First-principles data

[LDA] Li2IrSi3 (P63/mmc), neutral interstitial N, 36-atom supercell: mean density of states in a window of roughly ±0.4 eV centred on EF = 0.272 states/eV per atom
[r2SCAN+D3(BJ)] BaMgAu2Ga (I-4m2), neutral antisite Mg on the Au sublattice, 25-atom supercell: mean density of states in a window of roughly ±0.4 eV centred on EF = 0.523 states/eV per atom
[TASK] güggenite (MgCu2O3): mean density of states in a window of roughly ±0.4 eV centred on EF = 0.343 states/eV per atom
[PBEsol] Mg3Y4Ir (P4/mmm), Y-site Ca (14-fold site), site fraction 1/16: mean density of states in a window of roughly ±0.4 eV centred on EF = 0.826 states/eV per atom
[r2SCAN+rVV10] Co6Ni7Cu (P3m1): mean density of states in a window of roughly ±0.4 eV centred on EF = 0.901 states/eV per atom, DOS spin polarization near EF = -69.01 %, largest on-site spin moment = 1.980 μ_B
[TM] ScTe (P63/mmc): mean density of states in a window of roughly ±0.4 eV centred on EF = 0.640 states/eV per atom
[HSE06] HfZrGa2 (C2), neutral Ga vacancy (next to 2 Ga, 5 Hf and 2 Zr), 32-atom cell: mean density of states in a window of roughly ±0.4 eV centred on EF = 0.475 states/eV per atom
[r2SCAN+D3(BJ)] Pt2Se3 (C2/m), neutral Se self-interstitial, 30-atom supercell: mean density of states in a window of roughly ±0.4 eV centred on EF = 0.261 states/eV per atom
[r²SCAN] NbWRuCo5 (Pmm2): mean density of states in a window of roughly ±0.4 eV centred on EF = 0.798 states/eV per atom
[HSE06] YZnNiGe2 (I-4m2), Y-site La, site fraction 1/5: mean density of states in a window of roughly ±0.4 eV centred on EF = 0.195 states/eV per atom
[r²SCAN] HfNi9Si2 (P4/mmm), neutral Si vacancy, 48-atom cell: mean density of states in a window of roughly ±0.4 eV centred on EF = 0.710 states/eV per atom
[r²SCAN] La2PdSi3 (Fmmm), La-site Ba (next to 4 Pd and 8 Si), site fraction 1/8: mean density of states in a window of roughly ±0.4 eV centred on EF = 0.424 states/eV per atom
[r2SCAN+D3(BJ)-ATM] Ta2PdS6 (C2/m), S-site Se (site 2 of 3), site fraction 1/18: mean density of states in a window of roughly ±0.4 eV centred on EF = 0.096 states/eV per atom
[optB88-vdW] NbAgIn2 (P4/mmm), neutral In monovacancy, 32-atom supercell: mean density of states in a window of roughly ±0.4 eV centred on EF = 0.413 states/eV per atom
[HSE06] Ti2MnRh2AuAl2 (P-4m2): mean density of states in a window of roughly ±0.4 eV centred on EF = 0.258 states/eV per atom
[PBEsol] MgYAu2Zn2 (P-3m1): mean density of states in a window of roughly ±0.4 eV centred on EF = 0.461 states/eV per atom